Simulation summary

Task: estimate the revTPSS result for Br1 Cl1 In2 O8 Sb4 (space group I4/mmm).
Answer: volume 15.3 Å³/atom

Task: estimate the PBEsol result for Ba2 O8 Sr1 V2 (space group R-3m).
Answer: volume 15.2 Å³/atom